With PBE, we obtain for a Ru$_{3}$Co$_{4}$(100) slab (C2/m, #12) (slab thickness = 8.2 Å) (remark: doubtful: it includes the strain energy of another functional's geometry) a surface energy of 2.69 J/m². With PBE, we obtain for a HfTi$_{2}$(100) slab (C2/m, #12) (slab thickness = 21.2 Å) a surface energy of 2.06 J/m². With PBEsol, we obtain for the (11-20) surface of Sn2GeSTe2 (P3m1) (6.3 Å film) a surface energy of 0.40 J/m². With PBEsol+D3(BJ), we obtain for a Cd$_{2}$ZnS$_{2}$Se(100) slab (Imm2, #44) (slab thickness = 6.1 Å) (remark: doubtful: it includes the strain energy of another functional's geometry) a surface energy of 0.68 J/m². Calculations on a zinc-blende ZnS(110) slab (F$\bar{4}$3m, #216) (slab thickness = 5.8 Å) with revPBE+D3 (remark: doubtful: it includes the strain energy of another functional's geometry) yield a surface energy of 0.75 J/m². Calculations on a ZrWC$_{2}$(11$\bar{2}$0) slab (P$\bar{6}$m2, #187) (slab thickness = 7.6 Å) with PET-OMAD-S (machine-learned potential) yield a surface energy of 2.67 J/m². Calculations on an In$_{2}$AlP$_{2}$As(11$\bar{2}$0) slab (P3m1, #156) (slab thickness = 6.2 Å) with PET-OMat-S (machine-learned potential) yield a surface energy of 0.65 J/m². Calculations on a La$_{2}$WO$_{6}$(11$\bar{2}$0) slab (R$\bar{3}$, #148) (slab thickness = 12.8 Å) with r2SCAN (remark: doubtful: it includes the strain energy of another functional's geometry) yield a surface energy of 0.67 J/m².